Simulation summary

PET-OMat-S (machine-learned potential) run on Zr2Co2Sn [P4/mbm, no. 127] finished: lowest optical phonon at the zone centre (negative if imaginary) = 94.51 cm⁻¹
rVV10 run on CdPSe2S [C2/m, no. 12] (remark: without LO-TO splitting) finished: top optical phonon = 516 cm⁻¹
B3PW91 run on MgCd3S3Se [P1], Cu substituting for Cd (next to 3 S and 1 Se), 1 in 12 (remark: doubtful) finished: calculated widest gap near the Fermi level = 1.242 eV, calculated gap between filled and empty levels = 1.242 eV
TM run on TaNbAgS4, neutral Ag-on-Nb antisite defect in a sheet, 28-atom cell (remark: doubtful) finished: work function = 5.45 eV
HISS run on LaNi2Al3 [P6/mmm, no. 191] finished: density of states within about 0.4 eV of the Fermi level = 0.455 states/eV per atom
rev-vdW-DF2 run on In2Al5As5Sb2 [Cm, no. 8], Pb replacing In (site 2 of 2), 1 in 6 (remark: doubtful) finished: net spin moment of the cell = 0.052 μB, largest spin moment on one atom = 0.006 μB
r2SCAN run on cubic PdSe2, (001) surface plane, 12.5 Å film finished: mean distance to the nearest neighbour = 2.449 Å, distance between the film's outermost nuclei = 11.03 Å, shortest distance between two atoms = 2.370 Å
r²SCAN+SOC run on MgPd2 [Pnma, no. 62], (100) surface plane, 10.9 Å film finished: density of states within about 0.2 eV of the Fermi level = 0.375 states/eV per atom
r2SCAN run on delafossite CuGaO2 [R-3m, no. 166], (10-10) surface plane, 5.1 Å film finished: surface energy = 1.47 J/m²
PBEsol run on Ti5Ta [P-62m, no. 189], (10-10) surface plane, 4.3 Å film (remark: doubtful: the cells may differ in a second way, such as a distortion that only some of them made, so their differences needn't come from the stated change) finished: surface energy = 1.95 J/m²
PBEsol run on TiCo2Al2 [I4/mmm, no. 139], Zr replacing Ti, 1 in 5 finished: net spin moment of the cell = 12.89 μB, largest spin moment on one atom = 1.337 μB
r2SCAN run on LaPtPdIn [P-6m2, no. 187], (11-20) surface plane, 4.6 Å film finished: density of states within about 0.2 eV of the Fermi level = 0.452 states/eV per atom
HSE06 run on HfTaVSi6 [P2, no. 3] finished: density of states within about 0.4 eV of the Fermi level = 0.219 states/eV per atom
r2SCAN run on MgFeRh4Al2 [P4/mmm, no. 123], neutral Mg-on-Al antisite defect (site 2 of 2), 32-atom cell finished: density of states within about 0.4 eV of the Fermi level = 0.259 states/eV per atom, spin polarisation near the Fermi level = 8.29 %, net spin moment of the cell = 17.64 μB, largest spin moment on one atom = 3.379 μB
PBEsol run on fluorite-type CoSi2 [Fm-3m, no. 225], W replacing Si, 1 in 16 finished: density of states within about 0.4 eV of the Fermi level = 0.357 states/eV per atom
vdW-DF3-opt2 run on CsCl-type RuAl, Zr replacing Al, 1 in 16 finished: density of states within about 0.4 eV of the Fermi level = 0.774 states/eV per atom
optB88-vdW run on K2Ca2SbBi [P4mm, no. 99], Ge replacing Bi, 1 in 4 finished: net spin moment of the cell = 1 μB, largest spin moment on one atom = 0.555 μB
PBEsol run on Fe2Ge, (110) film, about 11 Å thick, with Co for the outermost Fe finished: mean distance to the nearest neighbour = 2.411 Å, height between the outermost atoms = 8.962 Å, distance from a replaced site to the nearest atom of the rest of the film = 2.360 Å
HISS run on Nb2GaC MAX phase [P6_3/mmc, no. 194] finished: density of states within about 0.4 eV of the Fermi level = 0.297 states/eV per atom
r2SCAN run on CsMnCrF6 [P312, no. 149] finished: lattice constant a = 5.450 Å, lattice constant c = 6.441 Å
PBEsol run on Au4CuGa, (010) film, about 11 Å thick ({001} on the underlying tetragonal axes) finished: density of states within about 0.2 eV of the Fermi level = 0.350 states/eV per atom
HSE06 run on CaPb2Te3 [P-3m1, no. 164], (11-20) surface plane, 11.3 Å film finished: electron affinity = 3.50 eV
r²SCAN+SOC run on Y5CuTe4 [I4/m], (110) surface, 6.7 Å film (remark: doubtful: the average over energy may be far from the value at the Fermi level itself, and can even change the other way) finished: density of states within about 0.2 eV of the Fermi level = 0.585 states/eV per atom
r²SCAN+D3(BJ) run on Ba3SnN [Pm-3m], Ge substituting for Sn, 1 in 8 (remark: doubtful: it includes the strain energy of another functional's geometry) finished: substitution energy = 0.72 eV